First-principles data

* tetragonal SrRuO3 in I4/mcm, isolated La solute atom: r²SCAN (remark: it replaces Sr; with a chemical potential of -5.42 eV for the replaced atom) solution energy relative to the elemental solute -7.24 eV
* WC-type NbN in P-6m2, dilute Ru solute: r²SCAN (remark: it replaces Nb; with a chemical potential of -1.63 eV for the replaced atom) solution energy relative to the elemental solute 2.19 eV